Q: What does MACE-MPA-0 (machine-learned potential) give for an Ir atom occupying a Co lattice site (IrCo) in rhombohedral CoPdGe<sub>4</sub> (R-3m) (on 1 of 4 sublattice sites)?
A: The energy of substitution is -0.2 eV.